First-principles data

Crystal & Space group & System & Method & Remark & WF shift vs. the pristine surface [eV] \\
\hline
ruthenium & P6$_3$/mmc, #194 & adsorbed atomic C on the (0001) surface, C adsorbed at the close-packed B-type step ({111}-like microfacet) and coordinated to 1 edge, 1 terrace and 2 step-bottom Ru, one adsorbate per 8.1 Å of step, unreconstructed stepped (01$\bar{1}$9) surface, alternating A- and B-type steps, average terrace width 10.5 Å & DFT (PBEsol) & converged only to about 0.04 eV & 0.06 \\